crystal; symmetry; theory; ΔE_f [eV/atom]
Mn2Ge3O8; C2/m, No. 12; r2SCAN+U; -1.97